Compound	Case	Method	Remark	Energy relative to the polar Pca21 phase [meV per formula unit]
tetragonal (P42/nmc) ZrO2:La,Cl with La at a cation-site fraction of 3.12% and Cl at an anion-site fraction of 1.56%	no applied stress, one SQS realization with cell contents Zr31LaO63Cl	PBEsol	the same calculation in r2SCAN+rVV10 missed its lab check	36.7